potassium tetrafluoroborate (KBF<sub>4</sub>) (Pnma, No. 62) was studied in r2SCAN, where its formation energy equals -3.23 eV/atom. Experimentally, KBF4 (Pnma) has a formation enthalpy of -1887 kJ/mol (single crystal, 298 K, reaction calorimetry). vacancy-ordered double perovskite potassium hexabromostannate (Fm-3m, No. 225) was studied in r2SCAN, where its formation energy equals -1.35 eV/atom. When K2SnBr6 (phase not stated) is measured, the formation enthalpy is -1218 kJ/mol (298 K). Ca<sub>6</sub>Ni<sub>7</sub> (R-3m, No. 166) was studied in r2SCAN, where its formation energy equals 0.09 eV/atom. Within r²SCAN+U, LiCaFeF6 (P-31c) is found to have a formation energy of -3.31 eV/atom. PbBiO2Cl (Cmcm) was studied in r2SCAN, where its formation energy equals -1.43 eV/atom. fluorite-type cobalt dihydride was studied in r2SCAN, where its formation energy equals 0.15 eV/atom. Within r2SCAN, Nb2W7In (P4/mmm) (no spin) is found to have a formation energy of 0.04 eV/atom. β-Ag2Te (P21/c) was studied in PBE, where its formation energy equals -0.06 eV/atom. Measurements on it find a formation enthalpy of -36 kJ/mol (monoclinic, 298 K). Within HSE06, Fe<sub>2</sub>LiO<sub>6</sub>Os (R3, No. 146) is found to have a formation energy of -1.53 eV/atom. Within PBE, F<sub>7</sub>La<sub>2</sub>Rb (P-1, No. 2) is found to have a formation energy of -3.81 eV/atom. CdLu<sub>2</sub>Te<sub>4</sub> (Fd-3m, No. 227) was studied in r²SCAN+rVV10, where its formation energy equals -1.25 eV/atom. Within r²SCAN+U, TiKCl₂F₂ (Cmmm, no. 65) is found to have a formation energy of -2.83 eV/atom. MnNRh<sub>3</sub> (Pm-3m, No. 221) was studied in r2SCAN, where its formation energy equals -0.07 eV/atom. Within r2SCAN, AsCa<sub>4</sub>Cd<sub>2</sub>P<sub>3</sub> (Cm, No. 8) is found to have a formation energy of -1.10 eV/atom. F<sub>6</sub>FeNi (Fm-3m, No. 225) was studied in r²SCAN+U, where its formation energy equals -2.19 eV/atom. BaCl<sub>2</sub>F<sub>8</sub> (I422, No. 97) was studied in r2SCAN, where its formation energy equals -1.62 eV/atom.